{"compound": "Sb1 Sr1 Zr1", "space_group": "#129", "method": "r²SCAN+rVV10", "N_4d(EF) of Sr in states/(eV·Sr atom)": 0.17, "N_4d(EF) of Zr in states/(eV·Zr atom)": 0.71, "N_5s(EF) of Sb in states/(eV·Sb atom)": 0.003, "N_5p(EF) of Sb in states/(eV·Sb atom)": 0.034}
{"compound": "Cu1 P1 S3", "space_group": "#148", "method": "r²SCAN+rVV10", "N_3d(EF) of Cu in states/(eV·Cu atom)": 0.62, "N_3p(EF) of P in states/(eV·P atom)": 0.032, "N_3p(EF) of S in states/(eV·S atom)": 0.35}
{"compound": "Ni2ZnAs", "space_group": "P21/c", "method": "r²SCAN", "N_3d(EF) of Ni in states/(eV·Ni atom)": 0.45, "N_3d(EF) of Zn in states/(eV·Zn atom)": 0.009, "N_4s(EF) of As in states/(eV·As atom)": 0.040, "N_4p(EF) of As in states/(eV·As atom)": 0.33}
{"compound": "Au6 Mn2 Rh1", "space_group": "#12", "method": "r²SCAN", "N_3d(EF) of Mn in states/(eV·Mn atom)": 0.18, "N_4d(EF) of Rh in states/(eV·Rh atom)": 0.57, "N_5d(EF) of Au in states/(eV·Au atom)": 0.065}
{"compound": "Li2 Pd1 Sb1", "space_group": "#216", "method": "r²SCAN", "N_4d(EF) of Pd in states/(eV·Pd atom)": 0.35, "N_5s(EF) of Sb in states/(eV·Sb atom)": 0.030, "N_5p(EF) of Sb in states/(eV·Sb atom)": 0.71}
{"compound": "La2AuIn8", "space_group": "P4/mmm", "method": "r²SCAN", "N_5d(EF) of La in states/(eV·La atom)": 0.52, "N_4f(EF) of La in states/(eV·La atom)": 0.16, "N_5d(EF) of Au in states/(eV·Au atom)": 0.10, "N_5s(EF) of In in states/(eV·In atom)": 0.095, "N_5p(EF) of In in states/(eV·In atom)": 0.29}
{"compound": "As1 Ir2 La1 Sn1", "space_group": "#129", "method": "r²SCAN", "N_5d(EF) of La in states/(eV·La atom)": 0.45, "N_4f(EF) of La in states/(eV·La atom)": 0.060, "N_5d(EF) of Ir in states/(eV·Ir atom)": 0.26, "N_5s(EF) of Sn in states/(eV·Sn atom)": 0.024, "N_5p(EF) of Sn in states/(eV·Sn atom)": 0.24, "N_4s(EF) of As in states/(eV·As atom)": 0.014}
{"compound": "Zr5MoN6", "space_group": "C2/m", "method": "r²SCAN", "N_4d(EF) of Zr in states/(eV·Zr atom)": 0.61, "N_4d(EF) of Mo in states/(eV·Mo atom)": 0.76, "N_2p(EF) of N in states/(eV·N atom)": 0.13}
{"compound": "YNi2Sn", "space_group": "Fm-3m", "method": "r²SCAN", "N_4d(EF) of Y in states/(eV·Y atom)": 0.52, "N_3d(EF) of Ni in states/(eV·Ni atom)": 0.82, "N_5s(EF) of Sn in states/(eV·Sn atom)": 0.027, "N_5p(EF) of Sn in states/(eV·Sn atom)": 0.43}
{"compound": "N1 Ni2 V3", "space_group": "#213", "method": "r²SCAN", "N_3d(EF) of V in states/(eV·V atom)": 1.15, "N_3d(EF) of Ni in states/(eV·Ni atom)": 0.89, "N_2p(EF) of N in states/(eV·N atom)": 0.071}
{"compound": "BaMgGa3", "space_group": "Cmcm", "method": "r²SCAN", "N_5d(EF) of Ba in states/(eV·Ba atom)": 0.49, "N_4s(EF) of Ga in states/(eV·Ga atom)": 0.021, "N_4p(EF) of Ga in states/(eV·Ga atom)": 0.51}
{"compound": "Au2 Sn1 Te3", "space_group": "#44", "method": "r²SCAN+rVV10", "N_5d(EF) of Au in states/(eV·Au atom)": 0.097, "N_5s(EF) of Sn in states/(eV·Sn atom)": 0.066, "N_5p(EF) of Sn in states/(eV·Sn atom)": 0.090, "N_5s(EF) of Te in states/(eV·Te atom)": 0.009, "N_5p(EF) of Te in states/(eV·Te atom)": 0.22}
{"compound": "B2 C1 Ho1 Rh2", "space_group": "#139", "method": "r²SCAN", "N_5d(EF) of Ho in states/(eV·Ho atom)": 0.24, "N_4d(EF) of Rh in states/(eV·Rh atom)": 0.52, "N_2p(EF) of B in states/(eV·B atom)": 0.14, "N_2p(EF) of C in states/(eV·C atom)": 0.28}
{"compound": "Ca2 Ni9 Y1", "space_group": "#166", "method": "r²SCAN", "N_3d(EF) of Ca in states/(eV·Ca atom)": 0.17, "N_4d(EF) of Y in states/(eV·Y atom)": 0.27, "N_3d(EF) of Ni in states/(eV·Ni atom)": 0.64}
{"compound": "B4 Hf1 Ta2", "space_group": "#71", "method": "r²SCAN", "N_5d(EF) of Hf in states/(eV·Hf atom)": 0.12, "N_5d(EF) of Ta in states/(eV·Ta atom)": 0.29, "N_2p(EF) of B in states/(eV·B atom)": 0.047}
{"compound": "YGaSi", "space_group": "Imma", "method": "r²SCAN", "N_4d(EF) of Y in states/(eV·Y atom)": 0.35, "N_4s(EF) of Ga in states/(eV·Ga atom)": 0.015, "N_4p(EF) of Ga in states/(eV·Ga atom)": 0.086, "N_3p(EF) of Si in states/(eV·Si atom)": 0.12}
{"compound": "Rb3AgCd2F9", "space_group": "P-3m1", "method": "r²SCAN", "N_4d(EF) of Ag in states/(eV·Ag atom)": 1.53, "N_4d(EF) of Cd in states/(eV·Cd atom)": 0.038, "N_2p(EF) of F in states/(eV·F atom)": 0.12}
{"compound": "Ga3 Ru1 Sc2", "space_group": "#166", "method": "r²SCAN", "N_3d(EF) of Sc in states/(eV·Sc atom)": 0.80, "N_4d(EF) of Ru in states/(eV·Ru atom)": 1.03, "N_4s(EF) of Ga in states/(eV·Ga atom)": 0.024, "N_4p(EF) of Ga in states/(eV·Ga atom)": 0.25}
{"compound": "Sr4Ca2Bi5", "space_group": "Ibam", "method": "r²SCAN+rVV10", "N_4d(EF) of Sr in states/(eV·Sr atom)": 0.19, "N_3d(EF) of Ca in states/(eV·Ca atom)": 0.14, "N_6s(EF) of Bi in states/(eV·Bi atom)": 0.009, "N_6p(EF) of Bi in states/(eV·Bi atom)": 0.51}
{"compound": "Bi1 Ga2 Sc8", "space_group": "#12", "method": "r²SCAN", "N_3d(EF) of Sc in states/(eV·Sc atom)": 0.86, "N_4s(EF) of Ga in states/(eV·Ga atom)": 0.015, "N_4p(EF) of Ga in states/(eV·Ga atom)": 0.24, "N_6s(EF) of Bi in states/(eV·Bi atom)": 0.019, "N_6p(EF) of Bi in states/(eV·Bi atom)": 0.13}
{"compound": "Hf4 In3 V1", "space_group": "#123", "method": "r²SCAN", "N_5d(EF) of Hf in states/(eV·Hf atom)": 0.95, "N_3d(EF) of V in states/(eV·V atom)": 1.20, "N_5s(EF) of In in states/(eV·In atom)": 0.031, "N_5p(EF) of In in states/(eV·In atom)": 0.20}
{"compound": "Ag1 Pd4 S1", "space_group": "#15", "method": "r²SCAN", "N_4d(EF) of Pd in states/(eV·Pd atom)": 0.40, "N_4d(EF) of Ag in states/(eV·Ag atom)": 0.065, "N_3p(EF) of S in states/(eV·S atom)": 0.57}
{"compound": "As1 Ca1 N1 Ni2", "space_group": "#63", "method": "r²SCAN", "N_3d(EF) of Ca in states/(eV·Ca atom)": 0.16, "N_3d(EF) of Ni in states/(eV·Ni atom)": 0.72, "N_4s(EF) of As in states/(eV·As atom)": 0.033, "N_4p(EF) of As in states/(eV·As atom)": 0.39, "N_2p(EF) of N in states/(eV·N atom)": 0.46}
{"compound": "Mg3Cu2Al", "space_group": "Fd-3m", "method": "r²SCAN", "N_3d(EF) of Cu in states/(eV·Cu atom)": 0.070, "N_3p(EF) of Al in states/(eV·Al atom)": 0.41}
{"compound": "As4 La2 Mn1 Pd3", "space_group": "#115", "method": "r²SCAN", "N_5d(EF) of La in states/(eV·La atom)": 0.30, "N_4f(EF) of La in states/(eV·La atom)": 0.084, "N_3d(EF) of Mn in states/(eV·Mn atom)": 0.39, "N_4d(EF) of Pd in states/(eV·Pd atom)": 0.31, "N_4s(EF) of As in states/(eV·As atom)": 0.040, "N_4p(EF) of As in states/(eV·As atom)": 0.31}
{"compound": "SrMg8Ga4", "space_group": "I4/mmm", "method": "r²SCAN", "N_4d(EF) of Sr in states/(eV·Sr atom)": 0.53, "N_4s(EF) of Ga in states/(eV·Ga atom)": 0.092, "N_4p(EF) of Ga in states/(eV·Ga atom)": 0.39}
{"compound": "Nb12 Sb1 Sn3", "space_group": "#47", "method": "r²SCAN", "N_4d(EF) of Nb in states/(eV·Nb atom)": 1.63, "N_5s(EF) of Sn in states/(eV·Sn atom)": 0.037, "N_5p(EF) of Sn in states/(eV·Sn atom)": 0.35, "N_5s(EF) of Sb in states/(eV·Sb atom)": 0.033, "N_5p(EF) of Sb in states/(eV·Sb atom)": 0.19}
{"compound": "Ge1 Pt3 Sr2", "space_group": "#166", "method": "r²SCAN", "N_4d(EF) of Sr in states/(eV·Sr atom)": 0.41, "N_5d(EF) of Pt in states/(eV·Pt atom)": 0.32, "N_4s(EF) of Ge in states/(eV·Ge atom)": 0.11, "N_4p(EF) of Ge in states/(eV·Ge atom)": 0.46}
{"compound": "Cu6 In1 Y12", "space_group": "#204", "method": "r²SCAN", "N_4d(EF) of Y in states/(eV·Y atom)": 0.46, "N_3d(EF) of Cu in states/(eV·Cu atom)": 0.066, "N_5s(EF) of In in states/(eV·In atom)": 0.023, "N_5p(EF) of In in states/(eV·In atom)": 0.20}
{"compound": "Ag4 La1 Zn8", "space_group": "#139", "method": "r²SCAN", "N_5d(EF) of La in states/(eV·La atom)": 1.81, "N_4f(EF) of La in states/(eV·La atom)": 0.12, "N_4d(EF) of Ag in states/(eV·Ag atom)": 0.068, "N_3d(EF) of Zn in states/(eV·Zn atom)": 0.008}
{"compound": "B4 Fe2 Nb1", "space_group": "#71", "method": "r²SCAN", "N_4d(EF) of Nb in states/(eV·Nb atom)": 0.36, "N_3d(EF) of Fe in states/(eV·Fe atom)": 0.79, "N_2p(EF) of B in states/(eV·B atom)": 0.060}
{"compound": "As1 In2 Pt8", "space_group": "#123", "method": "r²SCAN", "N_5d(EF) of Pt in states/(eV·Pt atom)": 0.58, "N_5s(EF) of In in states/(eV·In atom)": 0.11, "N_5p(EF) of In in states/(eV·In atom)": 0.073, "N_4s(EF) of As in states/(eV·As atom)": 0.009, "N_4p(EF) of As in states/(eV·As atom)": 0.17}